DFT results

Within PBE+U, monoclinic silver iron oxide (Ag4FeO3) [Cc] is found to have a unit-cell edge length a of 11.34 Å, a cell parameter along the b axis of 5.306 Å, a lattice constant c of 8.745 Å and a ∠(a, c) of the conventional cell of 112.8 deg.